At the SevenNet-0 (machine-learned potential) level, MgCN<sub>2</sub> (R-3m) (+2.25% (0001) biaxial strain, out-of-plane dimension fixed) shows an energy relative to the unstrained cell of 5.342 meV/atom and a mean in-plane stress, positive in tension of 3.256 GPa.
According to optB86b-vdW, rock-salt CaO (Fm-3m) (+1.5% shear strain between [110] and [001]) has an energy relative to the unstrained cell of 0.727 meV/atom and a shear stress of 1.129 GPa.